Simulation summary

The reaction [C2H2N3]* + MoCl5 → Cl* + [C2H2N3]MoCl4 at a full inhibitor layer of 1,2,4-triazole (bound by triazole + NH2* → C2H2N3* + NH3; 3.4 per nm²) on amorphous Si3N4 with 4.3 NH2 and 4.3 NH per 100 Å² of surface (cell footprint 1.16 nm², gas pressure set to 10 Pa) was studied in transition-state theory on r2SCAN+rVV10 (remark: not checked against measurements; from a constrained structure, not a true saddle; its edge-sharing tetrahedra may be unusually reactive; one patch of a glass that a learned potential made; the slab has a lower form; with estimated vibrations), where its kB T² d ln k/dT for the reaction from the adsorbed state at 400 °C equals 2.53 eV, its log₁₀ of the Arrhenius prefactor for the surface reaction starting from the adsorbed state, in s⁻¹, at 400 °C equals 13.2, its log10 of the forward rate constant from the adsorbed state (s⁻¹) at 400 °C equals -5.7, its decadic logarithm of the reverse reaction rate constant, k in s⁻¹, at 400 °C equals 1.6 and its lg of the reactive collision probability at the surface at 400 °C equals -13.7.